Computed values

## fluorinated m-HfO2(-111) with 18.3 F/nm², reaction Hf(NH2)3* + F* → Hf vacancy + HfF(NH2)3(g) at a top Hf atom (originally bonded to already come out onto the surface, 6.3 Å from its site, and has 6 F), in a rebuilt form of the surface, 1.31 nm² cell
rev-vdW-DF2//r2SCAN+rVV10 results
remark: not checked against measurements; the surface has many rebuilt forms, and lower ones may exist; the surface is metastable, as it has a lower form
ΔE_des of the etch product: 3.35 eV

## polar orthorhombic (Pca21) HfO2 with uncompensated vacancies on 3.12% of the O sites, (111) film at +2% biaxial strain, Hf32O62 cell
r2SCAN+rVV10 results
cell volume normalized per cation site: 33.74 Å³
average polar distortion amplitude per anion, measured from the fluorite positions: 0.281 angstrom
average in-plane stress (positive = tensile, negative = compressive): 6.8 GPa

## Ga–As oxidation by H2O2(aq) in GaAs modeled as the Ga(OH)2(H2O)-AsH2 cluster, 4 further explicit waters, etchant at 1 mol/L, an alternative to the lowest path found, multistep oxidation
ωB97M-V/C-PCM//B3LYP-D4 results
remark: this method missed its lab check; probably too high, as this functional overestimates saddles with a long O-O bond; the metal has fewer neighbors than in many solids, so may react far more easily than its film; the metal may hold too few waters; ωB97M-V's barriers on metals are below measured ones
Δ‡G at 25 °C (greatest increase from the reactants or any preceding local minimum): 114.6 kJ mol⁻¹

## InGaZnO4 (IGZO) [P2/m], O vacancy paired with a Sn-on-Ga substitution, with its cations ordered, on the O site with 2 Ga + 2 Zn neighbours at a mean 1.99 Å, net spin 0 μB at charge +3 and 1 μB at charge +2, in a metastable form at charge +3
HSE06 results
remark: one charge is never the lowest (negative U); the pair isn't bound at some charges; such values missed their lab check
reorganisation energy λ for q = +3, starting at the q = +2 equilibrium geometry: 1.24 eV
Huang-Rhys parameter for charge state +3, from the relaxed geometry of charge state +2: 63
effective vibrational quantum ħΩ at charge +3 along the generalized coordinate Q between charge states +3 and +2: 16 meV
reorganisation energy λ for q = +2, starting at the q = +3 equilibrium geometry: 1.44 eV
Huang-Rhys parameter for charge state +2, from the relaxed geometry of charge state +3: 60
effective vibrational quantum ħΩ at charge +2 along the generalized coordinate Q between charge states +3 and +2: 21 meV

## Zn grown pseudomorphically on Ir(110)
rev-vdW-DF2 results
remark: the same calculation in r2SCAN+rVV10 missed its lab check on wetting
energy change per atom on transferring metal from its unstrained bulk to monolayer 1 (negative when it wets): -1.46 eV
energy per atom to add ML 2, referenced to strain-free bulk metal: 0.04 eV
energy per atom to add ML 3, referenced to strain-free bulk metal: -0.13 eV
excess surface energy of the monolayer-covered substrate over the bare substrate, bulk-metal reference: -2.22 J/m2
first-layer binding energy per atom with respect to isolated gas-phase atoms (positive if bound): 2.56 eV
energy per atom to bury the first monolayer beneath the top substrate layer: 1.17 eV

## single gas-phase pair of neutral Li and Mn atoms, lowest electronic state found, relative to the separate atoms
scalar-relativistic PBE0 results
remark: not checked against measurements
E_int at R = 0.7 Å: 65.64 eV
E_int at R = 0.8 Å: 39.98 eV
E_int at R = 0.9 Å: 24.73 eV
E_int at R = 1 Å: 15.91 eV
E_int at R = 1.1 Å: 10.90 eV
E_int at R = 1.2 Å: 8.055 eV

## otherwise H-terminated GaN(0001) under +1.5% in-plane strain, reaction NH2* + H* → NH3(g) (recombinative desorption) at two neighbouring top atoms (Ga-NH2 and Ga-H), H on three top atoms in four, 1.08 nm² cell
r2SCAN+rVV10 results
remark: not checked against measurements
reaction energy to the separated products: 2.56 eV
E_rxn, adsorbed final state, no desorption: 0.83 eV
E_des of the gaseous product: 1.73 eV

## solid CH3BCl5NSi (SMILES CN(B(Cl)Cl)[Si](Cl)(Cl)Cl), molecular crystal, space group P21/m, 2 formula units per primitive cell
PBE0-D4//rev-vdW-DF2 results
remark: the same calculation in rev-vdW-DF2 missed its lab check on differences between like compounds; melting and decomposition are ignored
vapour pressure at 0 °C expressed as log₁₀(p/Pa): 1.1
vapour pressure at 25 °C expressed as log₁₀(p/Pa): 2.3
vapour pressure at 50 °C expressed as log₁₀(p/Pa): 3.3
vapour pressure at 100 °C expressed as log₁₀(p/Pa): 4.9
sublimation point at 1 Torr: 295 K